With DFT (r2SCAN), we obtain for Ir3PtPd3Al in C2/c a bulk modulus K of 258 GPa. With DFT (r2SCAN), we obtain for Mg₃MoO₆ in C2/m, No. 12 (remark: doubtful) a hole effective mass (harmonic mean over directions) of 2.656 m_0. Calculations on NaLaTi₂O₆ (sodium lanthanum titanate) in P4/mmm, No. 123 with AM05 yield a calculated minimum direct band gap of 2.092 eV. Calculations on MnRh₂Al₄ in P4/mmm, No. 123 (at the lattice parameters of MnRh₂Cd₄) with DFT (r2SCAN) yield an elastic-constant Debye temperature TD of 342.2 K. Calculations on ScMo₂B₆ in P6/mmm, No. 191 with HSE12 yield an elastic stiffness coefficient c33 of 424.2 GPa, an elastic stiffness coefficient c44 of 214.9 GPa, a polycrystalline Poisson's ratio ν (Hill average) of 0.204, an aggregate compressional wave velocity VP of 9.572 km s⁻¹, a polycrystalline transverse sound velocity of 5.839 km s⁻¹ and an elastic-constant Debye temperature TD of 929.5 K. Calculations on Y₂SiCrO₈ in I-4, No. 82 (P = 2 GPa) with DFT (r2SCAN) yield a V/N of 11.2 Å^3/atom. With DFT (LDA), we obtain for Nb₂Co₄Pt₃ in P-3m1, No. 164 (remark: doubtful) a V/N of 13.0 Å^3/atom. With DFT (r2SCAN), we obtain for Ca₂CuF₈ in C2/m, No. 12 ((010) plane strained biaxially by +2%) a V/N of 13.3 Å^3/atom. With r²SCAN+D3(BJ), we obtain for TaW₃Se₈ in P-6m2, No. 187 (under uniaxial strain of +1% in the [11-20] direction) a near-Fermi-level density of states (DOS, window half-width ≈ 0.4 eV) of 0.198 states/eV per atom, a strain-induced change in total energy of 1.084 meV per atom and a σ (uniaxial, tension positive) of 1.729 GPa. Calculations on TaMnSe₅ in P2₁/m, No. 11 (moments aligned ferromagnetically) with r²SCAN+rVV10 yield a lattice parameter a of 9.151 Å, a lattice constant b of 3.542 Å, a cell length c of 10.48 Å, a mass density of 6.819 g/cm^3, a mean NN distance of 2.513 Å and a β (conventional cell) of 115.3 deg. With DFT (r2SCAN), we obtain for TaMoCo₅Pt in C2, No. 5 (remark: doubtful) a relative energy vs. Amm2 ordering of 0.314 meV per atom. With PET-OMat-S (machine-learned potential), we obtain for Ta₇Co in I4/mmm, No. 139 a lowest q = 0 optical phonon frequency ν_opt (minus sign if imaginary) of 97.16 cm-1. With TPSS, we obtain for GaBiSe4 in Cmmm a near-Fermi-level density of states (DOS, window half-width ≈ 0.2 eV) of 0.830 states/eV per atom. Calculations on Ga₂B₂P₃Sb in R3m, No. 160 ((0001) biaxial strain, ε∥ = +4.5%, ε⊥ = 0) with hybrid DFT (HSE06) yield an electron effective mass of 0.20 m_0. Calculations on ScSb (scandium antimonide) in Pm-3m, No. 221 with rSCAN yield a near-Fermi-level density of states (DOS, window half-width ≈ 0.2 eV) of 1.028 states/eV per atom and an average Fermi velocity of 3.155 10⁵ m/s. With AK13, we obtain for ScSbY₂O₆ in R3, No. 146 a calculated minimum direct band gap of 3.089 eV. Calculations on LaFeO₃ (lanthanum ferrite) in Imma, No. 74 ((001) plane strained biaxially by -0.8%) with hybrid DFT (HSE06) (remark: doubtful) yield a calculated bandgap of 1.79 eV. Calculations on FeZn₆ in Fm-3m, No. 225 ((111) plane strained biaxially by +2%) with DFT-PBEsol yield a lattice parameter a of 7.398 Å, a mass density of 7.355 g/cm^3, a mean NN distance of 2.589 Å, a shortest Zn nearest-neighbour distance of 2.589 Å, a longest center-to-vertex distance in the Zn coordination polyhedron of 2.642 Å and a relative change in the (111) interplanar spacing of -1.118 %. Calculations on FeRuZn₆ in Cmcm, No. 63 ([010], [001] shear strain component = +1.5%) with PBEsol+DMFT yield a calculated bandgap of 0.00 eV. With DFT (LDA), we obtain for InGa₅Sb₃As₃ in Pmm2, No. 25 a V/N of 25.7 Å^3/atom. Calculations on AlSiO₃ in P-31m, No. 162 ((0001) plane strained biaxially by +0.5%) with PET-MAD-S 1.6 (machine-learned potential) yield a V/N of 10.8 Å^3/atom. With WC, we obtain for NaSbV₄O₁₂ in P-1, No. 2 a calculated bandgap of 1.38 eV. Calculations on Ge₉Sn in I-4, No. 82 ((001) plane strained biaxially by +0.8%) with DFT (r2SCAN) yield a relative change in the (001) interplanar spacing of -0.574 %. Calculations on RbMgNaTe₂ in I-4m2, No. 119 with TM yield a V/N of 33.6 Å^3/atom. With DFT-PBEsol, we obtain for RuBi₂ in C2/m, No. 12 an elastic-constant Debye temperature TD of 127.0 K. Calculations on MgZr3C2 in P63/mmc with hybrid DFT (HSE06) (remark: doubtful: it includes the strain energy of another functional's geometry) yield an E_f of -0.75 eV/atom. Calculations on Ta₅Nb in P-3m1, No. 164 (under uniaxial strain of +1.5% in the [0001] direction) with DFT (r2SCAN) yield a lattice parameter a of 4.660 Å, a cell length c of 5.801 Å, a mass density of 15.19 g/cm^3, a mean NN distance of 2.847 Å, a shortest Nb nearest-neighbour distance of 2.849 Å and a longest center-to-vertex distance in the Nb coordination polyhedron of 2.900 Å. With PET-OMat-S (machine-learned potential), we obtain for In2GeS in Cm a relative energy vs. I-42d ordering of 53.94 meV per atom. With DFT-PBEsol, we obtain for SrV₃O₈ in P2₁/m, No. 11 an E_f of -2.59 eV/atom. Calculations on HfGeO₄ (hafnium germanate) in Pmmn, No. 59 (at the lattice parameters of HfTiO₄) with DFT (r2SCAN) yield a mean NN distance of 1.954 Å and a mean bond length between the Ge site and its 4 nearest neighbours of 1.924 Å. Calculations on La₂Ge₂Te₇ in C2/m, No. 12 with DFT-PBEsol yield a V/N of 37.1 Å^3/atom. Calculations on K₂VCl₃F in Immm, No. 71 (moments aligned ferromagnetically) with DFT (r2SCAN) yield a magnetic moment of 0.43 Bohr magnetons per atom.